First-principles data

compound & space group & system & method & remark & γ_surf [J/m²] \\
\hline
Ca3Cu4Si2(010) & C2/m, No. 12 & 6.0 Å thick film & r2SCAN & - & 1.19 \\
lanthanum diantimonide(100) & P4/nmm, No. 129 & 4.5 Å thick film & PBEsol & - & 0.78 \\
FePd8(100) & I4/mmm, No. 139 & 8.2 Å thick film & PBEsol & - & 2.07 \\
Pb3Sn2S4Se(110) & I4mm, No. 107 & 11.7 Å thick film & HSE06 & doubtful: it includes the strain energy of another functional's geometry & 0.03 \\
HfTiAsP(11-20) & P-3m1, No. 164 & 5.4 Å thick film & rev-vdW-DF2 & doubtful: it includes the strain energy of another functional's geometry & 1.94 \\
L12 TaIr3(311) & - & 5.9 Å thick film & MS-PBEl & doubtful: it includes the strain energy of another functional's geometry & 3.70 \\
SrFeO2Cl(010) & C2/m, No. 12 & 7.8 Å thick film & CHGNet 0.3.0 (machine-learned potential) & not the ground state & 0.40 \\
AgZnTe2(110) & I-42d, No. 122 & 6.6 Å thick film & PBEsol+D3 & doubtful: it includes the strain energy of another functional's geometry & 0.57 \\
LaRhNiAl2(100) & P4/nmm, No. 129 & 8.5 Å thick film & HSEsol & doubtful: it includes the strain energy of another functional's geometry & 1.62 \\
Sc5Ru4Rh(110) & P4/mmm, No. 123 & 6.7 Å thick film & r2SCAN+SOC & doubtful: it includes the strain energy of another functional's geometry & 2.08 \\
Ni6ZnGa8(10-11) & R-3, No. 148 & 11.1 Å thick film & HSE06 & doubtful: it includes the strain energy of another functional's geometry & 1.69 \\
dihafnium nitride(10-10) & P-3m1, No. 164 & 11.1 Å thick film & PBEsol & - & 2.76 \\
ordered Zr0.5Ti0.5B2(11-20) & P6/mmm, No. 191 & 9.3 Å thick film & SevenNet-l3i5 (machine-learned potential) & - & 2.73 \\
Ta2CoSi2(100) & C2/m, No. 12 & 4.2 Å thick film & HSE06 & doubtful: it includes the strain energy of another functional's geometry & 2.74 \\
Mg2LaZn2Sn2(11-20) & R-3m, No. 166 & 7.0 Å thick film & PBEsol & - & 0.73 \\
Ag9Cu(110) & Pmmm, No. 47 & 4.6 Å thick film & r2SCAN+D3(BJ)-ATM & doubtful: it includes the strain energy of another functional's geometry & 1.14 \\
TaAsTe(100) & Immm, No. 71 & 7.1 Å thick film & HSE06 & doubtful: it includes the strain energy of another functional's geometry & 1.10 \\
Y2Cu2Ga & Immm & (100) surface, 8.2 Å film & r2SCAN+SOC & doubtful: it includes the strain energy of another functional's geometry & 1.34 \\
TiPt2Ga(10-10) & P6_3/mmc, No. 194 & 3.6 Å thick film & PET-OMat-S (machine-learned potential) & - & 2.02 \\
Y4ScCu5 & P4/mmm & (110) surface, 4.8 Å film & MACE-MPA-0 (machine-learned potential) & - & 0.89 \\
SrCaSn(110) & F-43m, No. 216 & 16.3 Å thick film & WC & doubtful: it includes the strain energy of another functional's geometry & 0.59 \\
Co2AgAl & P3m1 & (11-20) surface, 8.1 Å film & HSE06 & doubtful: it includes the strain energy of another functional's geometry & 1.35 \\
Ba6IrPt(11-20) & R-3, No. 148 & 7.6 Å thick film & r2SCAN & - & 0.45 \\
Cs4RhO4 & C2/m & (010) surface, 13.2 Å film & HISS & doubtful: it includes the strain energy of another functional's geometry & 0.43 \\